DFT results

| Formula | Symmetry | Case | Method | Remark | VBM depth below vacuum [eV] | lab value |
|---|---|---|---|---|---|---|
| Y2ScInN4 | R-3m | (11-20) surface, 6.7 Å film | PBE | - | 3.54 | - |
| molybdic anhydride-II | P2₁/m | sheet, 3-layer slab | vdW-DF-C09 | - | 8.21 | MoO3 (Pnma): ionisation energy = 9.5 eV |
| LuCuNI | P3m1 | (11-20) surface, 5.6 Å film | PBE+D3(BJ) | - | 3.50 | - |
| Ga₂TeSe | - | sheet | PBEsol+SOC | doubtful | 4.89 | - |